First-principles data

Ti5Te2Se2 [C2/m, No. 12], (110) facet, d_slab = 6.7 Å / PET-OMat-S (machine-learned potential) / surface energy: 1.08 J/m^2
SrCd2Sb2 [P-3m1, No. 164], (11-20) facet, d_slab = 9.4 Å / r²SCAN (remark: doubtful: it includes the strain energy of another functional's geometry) / surface energy: 0.52 J/m^2
Pd4Co2Si3 [Amm2, No. 38], (010) facet, d_slab = 10.3 Å / PBEsol / surface energy: 2.25 J/m^2
WMoSi4 [P4/mmm, No. 123], (110) facet, d_slab = 4.5 Å / LDA / surface energy: 2.49 J/m^2
HfGeO4 [Cmmm], (100) surface, 6.5 Å film / PBEsol (remark: doubtful: it includes the strain energy of another functional's geometry) / surface energy: 0.81 J/m^2
rock-salt HfC [Fm-3m], (110) surface, 8.1 Å film / PBE (remark: doubtful: it includes the strain energy of another functional's geometry) / surface energy: 3.74 J/m^2; vs expt.: HfC (phase not stated): mean surface energy = 1.825 J/m² (1773 K, multiphase equilibrium)
alpha-WB, (110) facet, d_slab = 4.4 Å / rev-vdW-DF2 (remark: doubtful: it includes the strain energy of another functional's geometry) / surface energy: 2.78 J/m^2
chalcopyrite GaAlP2, (110) facet, d_slab = 3.9 Å / r2SCAN+D3(BJ) / surface energy: 0.91 J/m^2
CdGa4As4S [R3m, No. 160], (11-20) facet, d_slab = 8.0 Å / LDA (remark: doubtful: it includes the strain energy of another functional's geometry) / surface energy: 0.72 J/m^2
PbGe [F-43m, No. 216], (110) facet, d_slab = 6.8 Å / PBEsol (remark: doubtful: it includes the strain energy of another functional's geometry) / surface energy: 0.59 J/m^2
hcp Au [P63/mmc], (10-10) surface, 10.1 Å film / PET-OMat-S (machine-learned potential) / surface energy: 0.65 J/m^2; vs expt.: Au (Fm-3m): mean surface energy = 1.4 J/m² (solid-vapor)
W2MoSi6 [C222, No. 21], (001) facet, d_slab = 13.2 Å / PBE (remark: doubtful: it includes the strain energy of another functional's geometry) / surface energy: 1.98 J/m^2
GaAlPSb [P3m1, No. 156], (11-20) facet, d_slab = 4.1 Å / PET-OMat-S (machine-learned potential) / surface energy: 0.37 J/m^2
Sc2AlN3 [Cmc21, No. 36], (100) facet, d_slab = 5.3 Å / PBE (remark: doubtful: it includes the strain energy of another functional's geometry) / surface energy: 1.52 J/m^2
1T-PdTe2, (10-10) facet, d_slab = 10.5 Å / PBEsol / surface energy: 0.54 J/m^2
RhPt [P4/mmm, No. 123], (110) facet, d_slab = 11.6 Å / RPBE (remark: doubtful: it includes the strain energy of another functional's geometry) / surface energy: 1.79 J/m^2
MnPdTe2 [P-3m1], (11-20) surface, 4.1 Å film / PBEsol / surface energy: 0.38 J/m^2
ZnInAlO4 [R3m, No. 160], (11-20) facet, d_slab = 8.2 Å / PBE+D3(BJ) (remark: doubtful: it includes the strain energy of another functional's geometry) / surface energy: 1.33 J/m^2
CGeSi4 [Imm2, No. 44], (010) facet, d_slab = 5.4 Å / PBE (remark: doubtful: it includes the strain energy of another functional's geometry) / surface energy: 1.12 J/m^2
HfPtSi2 [Pmn21, No. 31], (100) facet, d_slab = 8.2 Å / AM05 / surface energy: 1.41 J/m^2
SrAs2O6 [P-31m], (11-20) surface, 9.8 Å film / PBEsol / surface energy: 0.89 J/m^2
TiNiGe [Pnma, No. 62], (100) facet, d_slab = 12.3 Å / PBE (remark: doubtful: it includes the strain energy of another functional's geometry) / surface energy: 2.33 J/m^2
LaNi2Si [R-3m, No. 166], (11-20) facet, d_slab = 4.0 Å / PBEsol / surface energy: 1.65 J/m^2
CoNiB [Fmmm, No. 69], (110) facet, d_slab = 3.6 Å / PBEsol / surface energy: 2.85 J/m^2